DFT results

[scalar-relativistic PBE0] two-atom system of uncharged V and Rb in free space, lowest state found, E(AB) − E(A) − E(B) (remark: not checked against measurements): interaction energy at a separation of 2 Å = 2.414 eV, interaction energy at a separation of 2.2 Å = 1.226 eV, interaction energy at a separation of 2.4 Å = 0.413 eV, interaction energy at a separation of 2.6 Å = -0.076 eV, interaction energy at a separation of 2.8 Å = -0.371 eV